TiMn₃Ir₄ (Cmmm) by SCAN (remark: the magnetic order is undecided) => largest atomic magnetic moment 3.52 μB, magnetisation μ_0M 0.33 T, abs(P(E_F)) 5 %